Calculations on the copper magnesium oxide CuMg3O4 (space group Pm-3m, cubic) with DFT (r2SCAN) yield a crystallographic density Dx of 4.50 g/cm^3, a decomposition energy (negative if stable) of 30 meV per atom and a cohesive energy per atom of 4.94 eV per atom.
Calculations on the lanthanum iron germanide LaFeGe3 (space group I4mm, tetragonal) with DFT (r2SCAN) yield a crystallographic density Dx of 7.13 g/cm^3, a decomposition energy (negative if stable) of 32 meV per atom, a cohesive energy per atom of 4.49 eV per atom and a total density of states (TDOS) at EF of 0.32 per eV per atom.
Calculations on the mercury cadmium beryllium sulfide HgCdBe2S4 (space group I-42m, tetragonal) with r2SCAN+rVV10 yield a total magnetic moment per atom of 0.00 μ_B/atom.
With DFT (r2SCAN), we obtain for the (21-31) surface of Sr3Pd2P3 (space group P-62m) a surface energy of 0.87 J m⁻².
With DFT (r2SCAN), we obtain for the hafnium oxide Hf3O (space group R-3c, rhombohedral) a calculated electronic band gap of 0.00 eV.
Calculations on the iron cobalt boride FeCo3B4 (space group Pm, monoclinic) with DFT (r2SCAN) (remark: the magnetic order is undecided) yield a largest site-resolved magnetic moment of 1.67 Bohr magnetons, a μ_0M_s of 0.20 T, a Fermi-level spin polarization magnitude of 52 % and a magnetic energy difference ΔE = E_other − EFM (lowest-energy other order) of 1 meV per magnetic atom.
With DFT (r2SCAN), we obtain for Zr4NbZn3 intermetallic (space group P4/mmm, tetragonal) a V/N of 18.9 Å^3/atom.
With DFT (r2SCAN), we obtain for Cu3Au-type Mg3In (111) a surface energy of 0.55 J m⁻².